Simulation summary

At the r2SCAN level, a N–Zr defect pair (N_i–Zr_Hf) in monoclinic HfO2 (charge state +1) (remark: such values missed their lab check, which had only other elements) shows an initial-state Hf 4f core-level binding energy shift relative to the pristine crystal for an atom 3.1 Å from the defect center of 0.40 eV, an initial-state Hf 4f core-level binding energy shift relative to the pristine crystal for an atom 3.3 Å from the defect center of 0.39 eV, an initial-state Hf 4f core-level binding energy shift relative to the pristine crystal for an atom 3.4 Å from the defect center of 0.40 eV and an initial-state Hf 4f core-level binding energy shift relative to the pristine crystal for an atom 3.5 Å from the defect center of 0.19 eV.